Calculated properties

monoclinic hafnium oxide (space group P2<sub>1</sub>/c, No. 14), Nb<sub>Hf</sub>-H<sub>i</sub> pair, spin-polarized, total moment 1 μB at charge state +1 and 0 μB at charge state 0, not the lowest-energy structure but a metastable one at charge state +1 / DD-r2SCAN (remark: a lower electronic state was found; one vibration describes it poorly; such values missed their lab check) / Huang Rhys factor (charge +1, from the geometry of charge 0) 32 / effective phonon energy (charge +1, along the +1/0 configuration coordinate) 94 meV / Huang Rhys factor (charge 0, from the geometry of charge +1) 32 / effective phonon energy (charge 0, along the +1/0 configuration coordinate) 80 meV
clean (111) surface of copper, N atom (bonded to 2 H and C, and to Cu of the surface) of intact adsorbed tBuNH2, coverage = 1.14/nm2 / RPBE ΔSCF on r2SCAN+rVV10 geometries (remark: its lab check passed, but had no case like this) / core-level N 1s binding energy (from the Fermi level, calibrated to one measured line) 399.54 eV
CH<sub>3</sub>OH(ads) → CH<sub>3</sub>O(ads) + H(ads) on Ir(111) with 1.9 nm⁻² of preadsorbed hexafluoroacetylacetonate, 1.61 nm² cell, hfac: hexafluoroacetylacetonate / RPBE//rev-vdW-DF2 (remark: the barrier may be too high, as the path starts above the reactants' lowest state; any barrier to entering the layer is left out) / energy of the transition state relative to the gas-phase reactant 1.47 eV
Nb-substituted perovskite KTaO<sub>3</sub> (4 Nb on Ta sites per 8 formula units), one SQS supercell, zero stress, Cc symmetry, a<sub>pc</sub> ≤ b<sub>pc</sub> ≤ c<sub>pc</sub> / DFT (PBEsol) (remark: not checked against measurements; includes local shifts around the defects) / mean polar displacement of Ta along a 0.046 Å / mean polar displacement of Ta along b 0.048 Å / mean polar displacement of Ta along c 0.048 Å
gaseous GaHFCl, name: chlorofluorohydridogallium / binary-encounter-Bethe (BEB) theory on G0W0 levels//ωB97X-D3(BJ) (remark: this method missed its lab check) / peak total electron-impact ionization cross section 7.42 Å²
Li-for-Ru substitution in amorphous Ru<sub>46</sub>W<sub>28</sub>N<sub>26</sub>, site-averaged / r2SCAN meta-GGA (remark: not checked against measurements; a learned potential made the glass; only 2 sites gave a value) / substitution energy (against bulk Li and bulk Ru) -0.16 eV
the reaction Si2H6* → SiH3SiH2* + H* on Co/Si-terminated CoSi(100) precovered with 1.9 (Cp) per nm², 1.56 nm² cell / harmonic transition-state theory on rev-vdW-DF2 (remark: this method missed its lab check on clean surfaces' barriers; it may split as it lands) / log10 of the forward rate constant in s⁻¹ (200 °C) 11.5 / log10 of the forward rate constant in s⁻¹ (300 °C) 11.8 / log10 of the forward rate constant in s⁻¹ (400 °C) 12.0
CuAl (space group C2/m, No. 12), N<sub>i</sub>-Vac<sub>Cu</sub> pair, Cu(2a) vacancy, monoclinic angle β = 125° / r2SCAN + defect scattering theory (remark: not checked against measurements) / residual resistivity in the dilute limit (averaged over directions) 26.1 μΩ cm per at.% / residual resistivity in the dilute limit (along a) 33.3 μΩ cm per at.% / residual resistivity in the dilute limit (along b) 22.6 μΩ cm per at.% / residual resistivity in the dilute limit (along c) 20.9 μΩ cm per at.%